First-principles data

r²SCAN run on TaPd6Pt (I4/mmm) finished: interband ε2 (0.5 eV) = 52, interband ε2 (0.75 eV) = 53, interband ε2 (1 eV) = 55, interband ε2 (1.25 eV) = 55, interband ε2 (1.5 eV) = 44, interband ε2 (2 eV) = 30
r²SCAN run on tetragonal manganese nickel palladium nitride MnNi2PdN (P4/mmm) finished: states at the Fermi level per eV per atom of its element (Mn 3d) = 0.23, states at the Fermi level per eV per atom of its element (Ni 3d) = 0.85, states at the Fermi level per eV per atom of its element (Pd 4d) = 0.34, states at the Fermi level per eV per atom of its element (N 2p) = 0.27
r²SCAN+rVV10 run on CsRbHfSe3 (C2/c) finished: energy above hull = 36 meV/atom, cohesive energy = 4.29 eV/atom, density = 4.98 g/cm³, formation energy with spin-orbit coupling = -1.559 eV/atom
r²SCAN+rVV10 run on triclinic C10H16O5 (P-1) finished: energy above hull = 127 meV/atom, cohesive energy = 4.60 eV/atom, density = 1.44 g/cm³
r²SCAN run on monoclinic neodymium bismuth oxide NdBiO4 (P2/c) finished: electron density of states mass = 0.43 m_e, effective density of conduction states at 300 K = 7.2e+18 per cm³, distance to the next conduction band = 1.58 eV, hole mass = 3.6 m_e, hole density of states mass = 4.1 m_e, effective density of valence states at 300 K = 2.1e+20 per cm³
r²SCAN run on tetragonal intermetallic Hf4IrBi2 (I4/mcm) finished: reflectance (450 nm) = 45 %, reflectance (550 nm) = 49 %, reflectance (633 nm) = 49 %, reflectance (650 nm) = 49 %
r²SCAN run on orthorhombic intermetallic CaPt2Al (Pmmn) finished: permittivity at 633 nm (ε1) = -5.7, permittivity at 633 nm (ε2) = 14
r²SCAN run on monoclinic chromium hafnium sulfide Cr2HfS4 (C2/m) finished: elastic constant (C44) = 18.2 GPa, elastic constant (C55) = 50.7 GPa, elastic constant (C66) = 49.5 GPa, elastic constant (C15) = 0.0 GPa, elastic constant (C25) = -0.5 GPa, elastic constant (C35) = 19.9 GPa
r²SCAN+rVV10 run on monoclinic C10H12Br4O (P21) finished: mean Bader charge (C) = 0.05 e, mean Bader charge (H) = 0.08 e, mean Bader charge (O) = -1.18 e, mean Bader charge (Br) = -0.06 e
r²SCAN run on hexagonal chromium gallium carbide Cr2GaC (P63/mmc) finished: quadrupole coupling size (Ga) = 61.7 MHz, highest NQR line (Ga) = 30.8 MHz, field gradient Vzz (C) = 0.15 ×10²¹ V/m², field gradient's asymmetry (C) = 0.00
r²SCAN run on hexagonal intermetallic Mg2AuAl (P63/mmc) finished: interband ε2 (0.5 eV) = 11, interband ε2 (0.75 eV) = 5.4, interband ε2 (1 eV) = 5.1, interband ε2 (1.25 eV) = 7.2, interband ε2 (1.5 eV) = 17, interband ε2 (2 eV) = 34
r²SCAN run on rhombohedral lithium barium magnesium germanide Li2BaMg2Ge2 (R-3m) finished: plasma frequency = 0.66 eV, rms Fermi velocity = 2.63 ×10⁵ m/s, resistivity times mean free path = 312 ×10⁻¹⁶ Ω m², lowest plasma frequency = 0.64 eV, highest plasma frequency = 0.67 eV, resistivity times mean free path along best axis = 302 ×10⁻¹⁶ Ω m²
r²SCAN+rVV10 run on rhombohedral NbHPo2 (R3m) finished: electrons per atom (filled shells, Nb 4d) = 4.3, band centre from the valence band top (filled shells, Nb 4d) = -2.58 eV, electrons per atom (filled shells, H 1s) = 1.1, band centre from the valence band top (filled shells, H 1s) = -5.60 eV, electrons per atom (filled shells, Po 6p) = 4.1, band centre from the valence band top (filled shells, Po 6p) = -2.61 eV
r²SCAN run on orthorhombic intermetallic BaAu2Zn5 (Immm) finished: interband ε2 (0.5 eV) = 71, interband ε2 (0.75 eV) = 43, interband ε2 (1 eV) = 44, interband ε2 (1.25 eV) = 34, interband ε2 (1.5 eV) = 29, interband ε2 (2 eV) = 21
HSE run on orthorhombic K2Na2NbW3O12 (Pmm2) finished: sizes of the largest moments within atomic spheres (W) = 0.12 μB
r²SCAN run on tetragonal intermetallic Yb5Sn3 (I4/mcm) finished: states at the Fermi level per eV per atom of its element (Yb 5d) = 0.23, states at the Fermi level per eV per atom of its element (Yb 4f) = 2.34, states at the Fermi level per eV per atom of its element (Sn 5s) = 0.006, states at the Fermi level per eV per atom of its element (Sn 5p) = 0.20
r²SCAN run on Cs3NdMo3O12 (Pnma) finished: electron density of states mass = 7.3 m_e, effective density of conduction states at 300 K = 5e+20 per cm³, distance to the next conduction band = 0.00 eV, hole mass = 17 m_e, hole density of states mass = 10 m_e, effective density of valence states at 300 K = 8.1e+20 per cm³
r²SCAN+U+rVV10 shifted to the HSE06 gap run on monoclinic silver manganese chloride AgMnCl4 (C2/c) finished: refractive index at 589 nm (at 10° from c) = 0.84, refractive index at 589 nm (at 23° from a) = 1.24, refractive index at 589 nm (along b) = 1.47
r²SCAN run on rhombohedral cobalt sulfide Co2S3 (R-3) finished: states at the Fermi level = 0.38 per eV per atom
r²SCAN run on tetragonal CePaSi2O8 (I-4m2) finished: effective density of valence states at 300 K = 1.7e+21 per cm³
r²SCAN run on LiMoO2(PO4) (P21/c) finished: electrons per atom (filled shells, Mo 4d) = 3.4, band centre from the valence band top (filled shells, Mo 4d) = -4.11 eV, electrons per atom (filled shells, P 3p) = 1.0, band centre from the valence band top (filled shells, P 3p) = -5.12 eV, electrons per atom (filled shells, O 2p) = 4.9, band centre from the valence band top (filled shells, O 2p) = -2.61 eV
r²SCAN run on cubic intermetallic ZrCu4In (F-43m) finished: field gradient Vzz (Zr) = 0.00 ×10²¹ V/m², field gradient Vzz (Cu) = -5.32 ×10²¹ V/m², field gradient's asymmetry (Cu) = 0.00, quadrupole coupling size (Cu) = 28.3 MHz, highest NQR line (Cu) = 14.1 MHz, field gradient Vzz (In) = 0.00 ×10²¹ V/m²
r²SCAN run on trigonal Rb2PdPoO6 (P-3m1) finished: energy above hull = 32 meV/atom, cohesive energy = 3.49 eV/atom, density = 5.27 g/cm³, formation energy with spin-orbit coupling = -0.940 eV/atom
r²SCAN + SOC run on orthorhombic AgGaTeSe (I212121) finished: valence split off energy = 0.48 eV, valence spin splitting = 28 meV, valence spin splitting coefficient α = 0.51 eV Å, conduction spin splitting = 0.00 meV, conduction spin splitting coefficient α = 0.09 eV Å
r²SCAN run on HoNi4B (P6/mmm) finished: interband ε2 (0.5 eV) = 79, interband ε2 (0.75 eV) = 63, interband ε2 (1 eV) = 45, interband ε2 (1.25 eV) = 32, interband ε2 (1.5 eV) = 28, interband ε2 (2 eV) = 26
r²SCAN run on NbNi12Ga3 (P4/mmm) finished: shear modulus = 96.8 GPa, Young's modulus = 252 GPa, Poisson ratio = 0.30, density = 9.24 g/cm³, hydrostatic bulk modulus = 210 GPa, universal anisotropy index = 0.75
r²SCAN run on monoclinic K3CaHAs2O8 (C2/m) finished: elastic constant (C11) = 107 GPa, elastic constant (C12) = 29.3 GPa, elastic constant (C13) = 36.1 GPa, elastic constant (C22) = 105 GPa, elastic constant (C23) = 20.6 GPa, elastic constant (C33) = 94.8 GPa
r²SCAN run on trigonal scandium oxide Sc6O (P-31m) finished: elastic constant (C11) = 135 GPa, elastic constant (C12) = 51.9 GPa, elastic constant (C13) = 32.3 GPa, elastic constant (C33) = 151 GPa, elastic constant (C44) = 41.9 GPa, elastic constant (C15) = 0.1 GPa
r²SCAN shifted to the HSE06 gap + SOC run on monoclinic bismuth scandium aluminum oxide Bi2ScAlO6 (P21/c) finished: onset of direct absorption at 1 per μm = 3.25 eV, calculated onset above band gap = 0.11 eV, onset of direct absorption at 10 per μm = 3.53 eV, direct absorption at 589 nm = 0.00 per μm, efficiency of an ideal solar cell 0.5 μm thick by direct absorption = 2.4 %
r²SCAN run on BaAs2O6 (C2/c) finished: electron density of states mass = 0.53 m_e, effective density of conduction states at 300 K = 9.6e+18 per cm³, distance to the next conduction band = 1.42 eV, hole mass = 2.8 m_e, hole density of states mass = 5.0 m_e, effective density of valence states at 300 K = 2.8e+20 per cm³
r²SCAN run on tetragonal Cs2NaRuOF5 (I4mm) finished: nearest neighbours (Ru–O) = 1.77 Å, nearest neighbours (Ru–F) = 2.02 Å, nearest neighbours (Na–F) = 2.36 Å, nearest neighbours (Cs–F) = 3.09 Å
r²SCAN run on Sc3RhS6 (R-3) finished: mean Bader charge (Sc) = 1.86 e, mean Bader charge (Rh) = 0.65 e, mean Bader charge (S) = -1.04 e